First-principles data

Mg6S5Se (space group R3m)
functional: PBEsol
electron band mass: 0.24 m_e